Computed values

Calculations on a neutral As monovacancy in UAsS (I4/mmm, tetragonal) (30-atom host supercell) with rVV10 yield an electronic density of states near the Fermi level (within about 0.4 eV) of 1.532 states/eV per atom, a spin polarization near EF of 67.76 % and a maximum atom-resolved spin moment of 1.837 μB.
Calculations on a neutral Sn-on-Ca antisite (site 1 of 2) in Ca2SnBiO6 (R3) (30-atom cell) with DFT-PBEsol (remark: doubtful: the average over energy may be far from the value at the Fermi level itself, and can even change the other way) yield an electronic density of states near the Fermi level (within about 0.4 eV) of 0.090 states/eV per atom.
Calculations on a neutral C interstitial in Pt9CuIn2 (P4/mmm, tetragonal) (24-atom host supercell) with WC yield an electronic density of states near the Fermi level (within about 0.4 eV) of 0.716 states/eV per atom.
Calculations on TiNiAl6 (C2, monoclinic) with TM yield an electronic density of states near the Fermi level (within about 0.4 eV) of 0.413 states/eV per atom.
With hybrid DFT (HSE06), we obtain for a neutral Ca-on-Zn antisite defect in CaZnGa3 (I-4m2, tetragonal) (25-atom host supercell) an electronic density of states near the Fermi level (within about 0.4 eV) of 0.192 states/eV per atom.
Calculations on a Hf-on-Au substitution in purple gold (AuAl2) (doped with 6.25% hafnium) with TM (remark: doubtful: the k-mesh, or the interpolation on it, may be too coarse) yield an electronic density of states near the Fermi level (within about 0.4 eV) of 0.315 states/eV per atom.
With hybrid DFT (HSE06), we obtain for a neutral Ga monovacancy in Ba8ZnGa2 (P-1, triclinic) (33-atom host supercell) an electronic density of states near the Fermi level (within about 0.4 eV) of 0.878 states/eV per atom.
With r²SCAN-L, we obtain for a Zr-on-Ti substitution (next to 6 N) in Ti8Si2C3N3 (P-3m1, trigonal) (doped with 12.5% zirconium) an electronic density of states near the Fermi level (within about 0.4 eV) of 0.331 states/eV per atom.
Calculations on ordered Hf1.75Ti0.25Sn (C2/m, monoclinic) with DFT (r2SCAN) yield an electronic density of states near the Fermi level (within about 0.4 eV) of 0.596 states/eV per atom and an energy relative to the composition-weighted average of Ti2Sn and Hf2Sn in their P63/mmc forms of 19.8 meV/atom.
With DFT-PBEsol, we obtain for Ba3ScTa2O9 (P-3m1, trigonal) an electronic density of states near the Fermi level (within about 0.4 eV) of 0.188 states/eV per atom.
With WC, we obtain for Sn substituting for Sb (site 2 of 2) in Sc5Sb4Bi (Immm) (25% Sn) an electronic density of states near the Fermi level (within about 0.4 eV) of 0.365 states/eV per atom.
With hybrid DFT (HSE06), we obtain for a P-on-Ge substitution (site 3 of 6) in SnSi3CGe3 (Pm, monoclinic) (1-in-12 replacement) an electronic density of states near the Fermi level (within about 0.4 eV) of 0.080 states/eV per atom.
With MS0, we obtain for a neutral Ti-on-Ni antisite defect in Ti3MoNi2 (P4/mmm, tetragonal) (24-atom host supercell) an electronic density of states near the Fermi level (within about 0.4 eV) of 1.042 states/eV per atom.
With HISS, we obtain for a neutral O interstitial in ScRuGa5 (P4/mmm) (28-atom cell) an electronic density of states near the Fermi level (within about 0.4 eV) of 0.268 states/eV per atom.
With DFT-PBEsol, we obtain for Co substituting for Cu (next to 5 Al, 2 Cu and 3 Pt) in Pt2Cu3Al4 (P2/m) (1 in 12) an electronic density of states near the Fermi level (within about 0.4 eV) of 0.359 states/eV per atom.
Calculations on a neutral O vacancy (site 5 of 8) in HfNbTi2O8 (Pmm2) (24-atom cell) with HISS yield an electronic density of states near the Fermi level (within about 0.4 eV) of 0.197 states/eV per atom.